At the DFT (r2SCAN) level, orthorhombic HfNbAs [Pnma] shows a cell volume per atom of 17.9 Å^3/atom. At the DFT (r2SCAN) level, rhombohedral Cs₂HfTe₃O₁₂ [R3̄m] shows a cell volume per atom of 15.3 Å^3/atom. At the phonons at Γ and the response to a field (r²SCAN) level, InGa2Te3 [C2/m] shows a static relative permittivity supplied to AMSET of 10.1 and a polar phonon effective energy ħω_eff of 21 meV. At the r²SCAN with the gap of HSE06, with independent particles level, triclinic CdSnGeAsP [P1] shows an imaginary refractive index k of the film at 193 nm of 2.47 and a n_film(193 nm) of 1.33.